First-principles data

Task: estimate the RPBE result for RuSi [Pm-3m] (under a constant hydrostatic pressure of 8 GPa, in shear on (110) along [001], other stresses relaxed, stress and strain counted from the hydrostatic state) (remark: not checked against measurements; in r2SCAN an instability sets in before the peak).
Answer: ideal shear strength (ISS) taken as the first peak in true stress 17.3 GPa and shear strain (engineering) at peak stress 31.5 %

Q: What does harmonic transition-state theory on rev-vdW-DF2 give for the reaction HCOOH* → HCO* + OH* on Ru(10-15) precovered with 2.4 Me-amd per nm² (1.69 nm² cell, Me-amd: N,N'-dimethylacetamidinate) (remark: this method missed its lab check on clean surfaces' barriers; an adsorbed state may be short-lived)?
A: The 300 °C reverse rate constant per site at unit coverages, log10(k/s⁻¹) is 0.5.

Task: estimate the r2SCAN+rVV10 result for the etch step F(g) → F (on its neighbour Si), with the surface's Si-Si parted (the first reaction of F• near the Ge-Si back bond of (*Ge)(*Si)(*SiF)GeF) on Si0.5Ge0.5(100)-2×1 capped with one F per dimer atom (near the site: one Si atom starts bonded to Si at 2.34, Si at 2.37, Si at 2.37, Ge at 2.40 Å, 1.22 nm² cell) (remark: one random arrangement of the alloy; the etchant has already bound at the start; the saddle may be that of another motion).
Answer: silicon-fluorine distance in the transition-state geometry, for the bond that forms 2.06 angstrom and lower-bound estimate of the imaginary harmonic frequency at the transition state 314 cm-1

Q: What does PBEsol on r2SCAN geometries give for a single interstitial Co atom in a-La2O3 (mean over cells' lowest sites) (remark: not checked against measurements; a learned potential made the glass; an electronic state is unsure; charge or spin leaves the guest in some cells; this method may prefer other sites)?
A: The transition level ε(+/0) measured from the VBM is 2.47 eV.

Q: What does ωB97M-V//r2SCAN+rVV10 give for the etch step (*Br)(*P)GaBr2 → the surface without it + GaBr3(g) (GaBr3 leaving; once the site has reacted with 3 Br2) on clean (110) surface of GaP (1.25 nm² cell) (remark: not checked against measurements; no saddle was found)?
A: The activation energy is 1.16 eV and the highest overall barrier between any state and a later state, with the desorption step counted is 1.16 eV.

Task: estimate the r²SCAN result for vacancy-mediated Co diffusion in MoSi2 [I4/mmm] (on Mo's site, paired with a vacancy of Mo) (remark: this method missed its lab check; may not be converged with the cell's size; an upper bound; a lower path may be missing).
Answer: extrinsic diffusion activation energy (fixed vacancy concentration) 6.20 eV

Task: estimate the HSE06 on r2SCAN geometries result for the 18 Ga atoms in non-crystalline In-Ga oxide of metal composition In:Ga = 3:1 (defect-free, quenched sample 5) (remark: such values missed their lab check; a learned potential made the glass).
Answer: mean absolute ⁷¹Ga quadrupolar coupling constant C_Q over all sites 15.0 MHz, mean absolute ⁷¹Ga quadrupolar coupling constant C_Q over the 9 sites coordinated by 4 O atoms 17.1 MHz and mean absolute ⁷¹Ga quadrupolar coupling constant C_Q over the 7 sites coordinated by 5 O atoms 13.2 MHz

Q: What does r2SCAN molecular dynamics give for the Hf knock-on in HfO2 (monoclinic baddeleyite structure, axes a < b < c, β = 99°, bonded to 7 O, 192-atom cell at 0 K, kicked about 3° off [001], 31° from pointing at a bonded neighbour, on a line that passes 1.1 Å from the O atom 1.8 Å ahead, one trajectory after a recoil of 39.1 eV)?
A: The displacement of the primary knock-on atom from its lattice site at 8.18 fs is 0.52 angstrom, the displacement of the primary knock-on atom from its lattice site at 13.46 fs is 0.84 angstrom, the displacement of the primary knock-on atom from its lattice site at 18.91 fs is 1.13 angstrom, the displacement of the primary knock-on atom from its lattice site at 27.51 fs is 1.56 angstrom, the displacement of the primary knock-on atom from its lattice site at 40.96 fs is 2.16 angstrom and the displacement of the primary knock-on atom from its lattice site at 61.93 fs is 2.97 angstrom.

Q: What does r²SCAN give for a monolayer of SnS-type Si2SeTe whose upper sublayer holds Si and Se and whose lower sublayer holds Si and Te (in a form with no polar shift, on the polar form's lattice) (remark: not checked against measurements; the gap closes away from the polar form, so it's sensitive to the k-mesh)?
A: The energy measured from that of the polar phase is 837.11 meV per 4-atom cell.

Q: What does (RPA+rSE)@PBEsol//r2SCAN+rVV10 give for the reaction HF(g) → HF(surface, split or whole) on hydroxylated monoclinic ZrO2(001), with 7.5 bridging OH per nm², after adsorbing 7.5 HF per nm² (1.07 nm² cell) (remark: not checked against measurements; a rebuilt layer, which a real surface needn't reach; rSE may overbind here)?
A: The average reaction energy from zero to this coverage is -1.50 eV.

Q: What does ωB97X-D3(BJ) give for the gas-phase abstraction reaction of GeCl2 with SiCl3 to give GeCl and SiCl4?
A: The new Si–Cl bond length in the second product is 2.02 angstrom, the Si-Cl Mayer BO (bond formed, product 2) is 1.25 and the Hirshfeld charge on Si in the second product is 0.34 e.

Q: What does r2SCAN+rVV10 give for the band of the skeletal bend at CH bonded to two C and Rh (mixed with the skeletal bend at Rh bonded to two C and 9 Rh; the highest in wavenumber of 3 such; one mode per cell) at the reacting site before the step C5H5* + H* → CpH (earlier: CpH dissociates at a bond to H) on bare (111)-oriented Rh (1.0 nm² cell) (remark: such values missed their lab check in r2SCAN+rVV10)?
A: The harmonic frequency is 774 cm-1 and the ν̃_harm with H replaced by ²H is 722 cm-1.

Q: What does r²SCAN give for the F-Hf pair (F_O–Hf_La) in hexagonal La2O3 (in its lowest form at each charge) (remark: the supercell may bias an open shell's anisotropy; not checked against measurements)?
A: The sensitivity of the defect formation energy to biaxial tensile strain in the (001) plane, charge state -1, electron chemical potential at the VBM is -96 meV/%, the strain sensitivity of the defect formation energy under [100] uniaxial tensile stress, signed minimum over orientations (q = -1, Fermi level at VBM) is -80 meV/% and the maximum strain derivative of the defect formation energy over orientations, uniaxial tension along [100], charge state -1, Fermi level at the VBM is 25 meV/%.

Task: estimate the r²SCAN result for Cr interstitial migration in Hf [P6_3/mmc] (remark: not checked against measurements; activation energies built on it missed their lab check).
Answer: migration energy along [001] 0.15 eV and migration barrier in all three dimensions 0.52 eV

Q: What does PBEsol on HSE06 geometries give for the Ga-Se pair (Ga_Si–Se_Si) in diamond cubic Si (charge 0, spin 1/2, about C3v symmetry, nucleus: Si with 3 Si at 2.34 Å and 1 Se at 2.49 Å, with the most spin, mean of 3 alike) (remark: probably depends on the cell's size)?
A: The N↑ − N↓ in the atom's Voronoi cell is 0.088 electrons.

Task: estimate the PBEsol on rescaled r2SCAN geometries result for a free-standing 0.74 nm thick (10-11) film of VSi2 [P6222] (16 atomic layers, both faces Si-terminated and cut 0.60 Å above the next Si layer, 300 K, current along [1-210]) (remark: not checked against measurements; functionals differ widely on its moments).
Answer: ballistic conductance per unit width 2.74 G₀/nm, conductance per unit cross-section in the ballistic limit 0.287 ×10¹⁵ S/m², specific ballistic conductance (G/A) divided by its bulk value 0.668 and σ/σ_bulk (same constant τ) 0.363

Task: estimate the HSE06 result for a Ta dopant on a Ti site (Ta_Ti) in rutile O2Ti (net spin 0 μB at charge +1 and 1 μB at charge 0) (remark: depends on the cell's size; the host also self-traps holes; such barriers missed their lab check, and real ones can be far lower).
Answer: classical activation energy for hole capture at charge 0, from the CC diagram 1.42 eV and non-radiative hole-capture barrier by Marcus theory, starting from charge state 0 2.10 eV

Q: What does rev-vdW-DF2 give for CH3OH* + I* → CH3O* + HI* on Mo(111)?
A: The r(O···H) of the scissile bond in the transition structure is 2.21 angstrom, the forming H-I bond distance at the TS is 1.71 angstrom, the transition-state imaginary-mode wavenumber with immobile slab atoms, sign dropped is 113 cm-1, the net QTAIM charge on the adsorbate in the transition state is -0.59 e and the zero-point energy correction to the forward activation energy is -0.17 eV.

Q: What does rev-vdW-DF2 give for an ordered monolayer of the thiol C12H23F3S (R-SH → RS* + H*, R = 12,12,12-trifluorododecyl, H* on a surface anion) on bare GaN(10-10) (2.43 molecules per nm², 2 per cell) (remark: not checked against measurements)?
A: The per-molecule reaction energy ΔE_r (from the uncoated surface and gaseous reactant, ΔE_r < 0 favorable) is -3.61 eV and the monolayer formation energy per unit area from the uncoated surface and the gas (negative if favourable) is -8.8 eV/nm².

Q: What does r2SCAN ΔSCF on r2SCAN+rVV10 geometries give for a C atom (in C3H6O2; bonded to 2 H and 2 C) of reacted EtCOOH (turned into C4H9O2 (with CH3 from the slab, on Si)) on amorphous SiO2 with 2.1 OSiMe3 and 2.1 OH per nm² (coverage 0.69 per nm²) (remark: not checked against measurements; one small patch, and a learned potential made the glass; the surface is metastable, as it has a lower form; other products may be lower)?
A: The core-level C 1s binding-energy shift (relative to C bonded to 2 H and 2 C in gaseous EtCOOH) is -1.85 eV, the initial-state part of the C 1s shift (relative to C bonded to 2 H and 2 C in gaseous EtCOOH) is -0.89 eV and the final-state (screening) part of the C 1s shift (relative to C bonded to 2 H and 2 C in gaseous EtCOOH) is -0.96 eV.

Q: What does HSE06-D3(BJ)//r2SCAN+rVV10 give for the etch step (*C)3Si• + CF4(g) → (*C)3SiF + CF3(g) (the dangling bond taking F from CF4) on 4H-SiC(0001):H (1 H per top Si) (0.98 nm² cell) (remark: on the hexagonally stacked one of this polytype's two terraces)?
A: The E_LUMO of the reacted slab (E_vac = 0, any gas product removed) is -3.29 eV.

Q: What does HSE06 give for the Ca-vacancy pair (Ca_La–V_O) in rhombohedral AlLaO3 (in its lowest form at each charge) (remark: rough, as the host's stress is far from linear; the pair may not be bound; its two charges lie on unlike sites or axes; not checked against measurements)?
A: The shift per unit pressure of the (0/-1) defect level measured from the valence band edge, E_T − E_V is -1 meV/GPa and the d[E_C − ε(0/-1)]/dP is -8 meV/GPa.

Q: What does LDA give for an NbOI2-type monolayer of HfOBr2 (in a form with no polar shift, on its own relaxed lattice) (remark: not checked against measurements; it has no polar well)?
A: The energy referenced to the polar configuration is 0.0 meV per 8-atom cell.

Task: estimate the RPBE on r2SCAN geometries result for vacancy-mediated Ti diffusion in IrO2 [P4_2/mnm] (on Ir's site, paired with a vacancy of Ir) (remark: not checked against measurements; a lower path may be missing; activation energies built on it missed their lab check).
Answer: migration energy along [001] 4.35 eV, upper bound on the 3D migration barrier 4.35 eV and maximum saddle-point energy of the dopant-moving jumps, with the lowest dopant–vacancy pair as zero 2.18 eV

Task: estimate the PBEsol result for the band of the C-C stretch of CH bonded to two C (mixed with the Si-C stretch of C bonded to two C and Si; bend of CH bonded to two C; the 3rd highest in wavenumber of 3 such; one mode per cell) at the reacting site after the step O-H* + SiPh(OMe)3 → O-SiPh(OMe)2* + MeOH on hydroxylated α-Al2O3(0001) surface with 15.3 bridging OH groups per nm² (1.4 nm² cell) (remark: the product may have lower forms).
Answer: average bond length for the stretching mode 1.402 angstrom

Task: estimate the PBEsol on HSE06 geometries result for the N-Sn pair (N_O–Sn_Ga) in monoclinic Ga2O3 (charge +1, spin 1/2, on the Ga site with 6 O at a mean 2.00 Å and the O site with 3 Ga at a mean 1.87 Å, about Cs symmetry, nucleus: Sn with 5 O at 2.03 to 2.11 Å and 1 N at 2.05 Å, part of the defect, 2.05 Å from the atom with the most spin).
Answer: N↑ − N↓ in the atom's Voronoi cell -0.002 electrons

Q: What does HSE06 on r2SCAN geometries give for an In atom (bonded to 4 O and 1 H; to 5 O without the defect; 2.02 Å from the defect) at interstitial H (charge -1; as H on metal; nearest metals Zn at 1.6 Å, In at 2.0 Å, In at 3.3 Å, In at 3.3 Å and Zn at 3.4 Å) in amorphous 5:1:6 indium-gallium-zinc oxide (remark: such values missed their lab check, which had only other elements; a learned potential made the glass; usually not the lowest form at this charge)?
A: The nuclear quadrupole interaction constant C_Q(¹¹⁵In) is 293 MHz.

Task: estimate the RPBE at r2SCAN's lattice result for the As-B pair (As_Ga–B_Ga) in cubic AsGa (charge +2, Cs symmetry, local vibrational mode: the 2nd highest of 3).
Answer: ω_harm (64-site cell, 1 k-point) 525 cm-1

Task: estimate the r2SCAN on HSE06 geometries result for the La-H pair (La_Hf–H_i) in ordered Hf0.5Zr0.5O2 [Pc] (polar orthorhombic phase, Hf and Zr in alternate (001) planes, charge -1, spin 1/2, about C1 symmetry) (remark: this charge is never the stable one).
Answer: spin population summed over all H atoms 0.23 electrons, spin population summed over all Hf atoms 0.06 electrons, spin population summed over all La atoms 0.04 electrons, spin population summed over all O atoms 0.27 electrons and spin population summed over all Zr atoms 0.39 electrons

Task: estimate the LAK on r2SCAN geometries result for an O atom (bonded to 4 In; 2.91 Å from the defect) at an O vacancy holding two H (charge +2; as one H on metal and a hydroxyl; the missing O was bonded to 3 In; nearest metals In at 2.0 Å, In at 2.3 Å, In at 2.7 Å, Zn at 2.8 Å and In at 3.5 Å) in non-crystalline In-Zn oxide of metal composition In:Zn = 5:1 (remark: such values missed their lab check; a learned potential made the glass).
Answer: ¹⁷O quadrupolar coupling constant C_Q 2.97 MHz

Task: estimate the rev-vdW-DF2//r2SCAN+rVV10 result for the etch step *Ta + *OH + HI(g) → *Ta-I + H2O(g) (HI turning OH into H2O) on OH-terminated amorphous Ta2O5 (4.7 OH nm⁻²) (at a site with one Ta that starts bonded to O at 1.86, O at 1.90, O at 1.93, O at 1.97, O at 2.16 and O at 2.17 Å, 1.27 nm² cell) (remark: not checked against measurements; one patch of a glass that a learned potential made; the surface is metastable, as it has a lower form).
Answer: ΔE_ads prior to reaction (< 0 when bound) -0.47 eV, reaction energy ΔE_r (free reactants → free products) -0.22 eV, overall reaction energy at the best site identified (reactants and products both separated) -0.46 eV and reaction energy from separated reactants to adsorbed products -0.44 eV

Q: What does PBEsol give for indium interfacial diffusion at the coincidence-lattice interface of Rh(111) against Al-terminated Al2O3(0001) in its α phase (matched at 3:1 surface cells, rotated by 30°, Al2O3 strained by -2.2% and -2.2%) (remark: the same calculation in r2SCAN missed its lab check; an idealized interface; the cell's two interfaces act on each other across the thin layer)?
A: The segregation energy, E_seg, with respect to the most stable bulk site in Rh (negative for attraction) is -0.33 eV.